{"formula": "orthorhombic K₂Au₂SnTe₄", "sg": "#21", "xc": "HSE06", "ρ [g/cm3]": 6.039, "mean distance to the closest neighbouring atom [angstrom]": 2.973, "unit cell dimension a [angstrom]": 5.824, "lattice parameter b [angstrom]": 15.11, "lattice constant c [angstrom]": 6.881, "mean distance between the tin site and the 4 closest atoms [angstrom]": 2.772}